First-principles data

Within r2SCAN+D3(BJ)-ATM, Zn6S5Te (space group C2) is found to have an enthalpy of formation of -0.92 eV/atom.
The point defect V_Se^× in ordered WS0.5Se0.5Te (space group P3m1) (24 atoms per supercell) was studied in r2SCAN+rVV10, where its calculated largest spacing between adjacent energy levels near the Fermi level equals 0.390 eV and its calculated energy separation between the highest filled and lowest empty states equals 0.390 eV.
Within DFT (r2SCAN), the point defect Ta_Hf in HfZrCTe (space group P-3m1) (1 out of 8) is found to have an a-axis lattice constant of 3.535 Å, a c-axis lattice parameter of 13.15 Å, an average distance from the impurity site to the 3 nearest atoms of 2.285 Å and a volume change per atom of -0.560 %.
The (100) surface of Pb5CdS6 (space group C2/m) (10.1 Å film) was studied in HISS+SOC, where its calculated minimum vertical band gap equals 1.668 eV.
Within hybrid DFT (HSE06), LiAgHgSnS3Te (space group P1) is found to have an electron effective mass of 0.18 m0.
The (11-20) surface of CuPbF6 (space group R-3) (10.8 Å film) was studied in MS-PBEl, where its electron affinity (EA) equals 7.38 eV.
Within HSE12, a (10-10)-oriented surface of AgF (silver fluoride) (space group P63/mmc) (slab thickness = 13.2 Å) (remark: doubtful) is found to have a calculated bandgap energy of 1.55 eV. Experimentally, bulk AgF (Fm-3m) has a band gap of 2.8 eV.
Within r2SCAN+SOC, an ordered Hf0.4Zr0.6C(100) slab (space group C2/m) (slab thickness = 19.0 Å) (remark: doubtful: it includes the strain energy of another functional's geometry) is found to have a surface energy σ of 3.92 J m-2.
Within DFT (PBEsol), a thin film exposing the (100) face of MgSnP (ca. 9 Å thick, in the ordered crystal's own setting, outermost Mg sites occupied by Ca) is found to have a workfunction of 2.79 eV.
CaMoO4 (calcium molybdate) (space group I41/amd) was studied in hybrid DFT (HSE06), where its a-axis lattice constant equals 7.377 Å, its c-axis lattice parameter equals 6.620 Å, its crystal density equals 3.688 g/cc, its average nearest-neighbor distance equals 1.858 Å and its shortest interatomic distance equals 1.753 Å. Experiment gives CaMoO4 (scheelite, I41/a) a density of 4.256 g/cm³ (298 K, X-ray diffraction).
Within PBEsol+D3(BJ), the point defect Ba_La^× in BaLaAuTe3 (space group P21/m) (24-atom supercell, referenced to the pure elements) (remark: doubtful: it includes the strain energy of another functional's geometry) is found to have an E_f of 0.72 eV.
Within evGW0@r2SCAN, the point defect Si_Ge in chalcopyrite zinc germanium arsenide (1 out of 10) is found to have a calculated largest spacing between adjacent energy levels near the Fermi level of 1.191 eV and a calculated energy separation between the highest filled and lowest empty states of 1.191 eV. When undoped ZnGeAs2 (chalcopyrite, I-42d) is measured, the band gap is 1.15 eV (300 K).
Within DFT (PBEsol), a (100) film of Ni2AuZn (about 8 Å thick (on the ordered crystal's own axes), with Pt for the outermost Au) is found to have an average nearest-neighbor distance of 2.539 Å, a vertical height h between the lowest and highest atoms of 6.485 Å and a substituent–host nearest-neighbor distance in the film of 2.536 Å.
a NbRh(010) slab (space group P21/m) (slab thickness = 9.1 Å) was studied in DFT (r2SCAN), where its average DOS within approximately ±0.2 eV of the Fermi level equals 1.018 states/eV per atom.
The (010) surface of BaAg (space group Pnma) (4.9 Å film) was studied in DFT (PBEsol), where its surface energy σ equals 0.50 J m-2.
a TiRu2Al(110) slab (space group P4/mmm) (slab thickness = 6.4 Å) was studied in DFT (r2SCAN), where its average nearest-neighbor distance equals 2.565 Å, its vertical distance between the film's topmost and bottommost nuclei equals 4.292 Å and its shortest interatomic distance equals 2.531 Å.
Within DFT (PBEsol), the point defect Ag_Ti in beta-Ti3Au (1 out of 24) is found to have a ΔE_sub of 1.09 eV.
an Ag2SiAs2(110) slab (space group I-42d) (slab thickness = 7.2 Å) was studied in DFT-LDA, where its ionization potential (IP) equals 5.10 eV.
Within hybrid DFT (HSE06), an IrB3(11-20) slab (space group P63/mmc) (slab thickness = 5.8 Å) (remark: doubtful) is found to have an average DOS within approximately ±0.2 eV of the Fermi level of 0.173 states/eV per atom.
Within BEEF-vdW, the (110) surface of Ca2Cr3O8 (space group C2/m) (15.3 Å film) is found to have a magnetization M of 0.46 μ_B/atom.
CsNaMgO2 (space group C2/c) was studied in SCAN+rVV10 (remark: doubtful: it includes the strain energy of another functional's geometry), where its enthalpy of formation equals -2.03 eV/atom.
Sn2PtS6 (space group C2/m) was studied in HSE06+D3, where its volume equals 22.0 A^3/atom.
The point defect Si_Al in Ni5Al2Ge (space group C2/m) (1 out of 8) was studied in DFT (PBEsol), where its ΔE_sub equals -0.03 eV.
A neutral Ba interstitial in Ba8SrPt4 (space group P-1) (26-atom cell, from the pure elements) was studied in AM05 (remark: doubtful: it includes the strain energy of another functional's geometry), where its E_f equals 0.13 eV.
Within hybrid DFT (HSE06), BaSr3N2FBr (space group P2/m) is found to have a calculated bandgap energy of 2.63 eV.
a Zr2ZnN(100) slab (space group Cmcm) (slab thickness = 6.5 Å) was studied in DFT (PBEsol) (remark: doubtful: the cells may differ in a second way, such as a distortion that only some of them made, so their differences needn't come from the stated change), where its surface energy σ equals 2.20 J m-2.
The point defect V_Nb^× in Nb2Pd9Bi (space group P4/mmm) (24-atom supercell, referenced to the pure elements) was studied in r2SCAN-L (remark: doubtful: it includes the strain energy of another functional's geometry), where its E_f equals 1.05 eV.
an In2BiTe(001) slab (space group Cmcm) (slab thickness = 9.2 Å) was studied in r2SCAN+D4, where its workfunction equals 4.30 eV.
Within hybrid DFT (HSE06), Nb5MoC6 (space group P-62m) is found to have a longitudinal sound velocity v_l (polycrystalline) of 7.845 km s⁻¹, a polycrystalline transverse sound velocity of 4.084 km s⁻¹ and a θ_D from the mean sound velocity of 608.8 K.
Within PET-OMat-S (machine-learned potential), the point defect Ni_Cr in AgCrTiS4 (space group P2/m) (1 out of 4) is found to have a ΔE_sub of 1.40 eV.
a MnPt2Sn4(10-11) slab (space group R-3m) (slab thickness = 11.1 Å) was studied in DFT (r2SCAN), where its calculated bandgap energy equals 0.00 eV.
an ordered In0.2Ga0.8As0.2Sb0.8(11-20) slab (space group R3m) (slab thickness = 6.5 Å) was studied in DFT (PBEsol), where its electron affinity (EA) equals 4.66 eV.